crystal; symmetry; case; method; result; measured
rhombohedral SnPb4Se4Te; #160; (11-20) surface, d_slab = 4.3 Å; PW91; E_vac − E_CBM 3.37 eV; -
tetragonal ReLa2O5; #85; neutral oxygen vacancy (site 3 of 4), relative to the pure elements, supercell of 32 atoms; DFT-PBEsol; energy of formation 4.91 eV; -
beta-Pt2Si; -; (10-10) surface, d_slab = 11.2 Å; DFT (LDA); electronic density of states near the Fermi level (within about 0.2 eV) 0.267 states/eV per atom; -
Ga2Al3Sb5; Imm2; (100) surface, 8.7 Å film; hybrid DFT (HSE06); E_vac − E_CBM 3.83 eV; -
orthorhombic ordered Hf0.5Ti0.5O2; #26; neutral titanium antisite on the hafnium site, 24-site supercell; hybrid DFT (HSE06); "calculated largest gap near EF 4.254 eV; calculated HOMO-LUMO energy gap ΔEHL 4.254 eV"; Hf0.5Ti0.5O2 (orthorhombic, Pbcn): optical gap 3.42 eV (film, annealed, indirect allowed transition, XPS Hf:Ti 0.38:0.62, optical absorption)
tetragonal TlPd5As; #123; neutral thallium antisite on the palladium site (12-fold site), relative to the pure elements, supercell of 28 atoms; PET-MAD-S 1.6 (machine-learned potential); energy of formation 1.66 eV; -
rhombohedral GaScY2N4; #160; (11-20) surface, d_slab = 6.6 Å; DFT (r2SCAN); calculated band gap 1.58 eV; -
SnGe2Se3; Cm; (010) surface, 4.0 Å film; DFT (LDA); VBM depth below vacuum 5.10 eV; -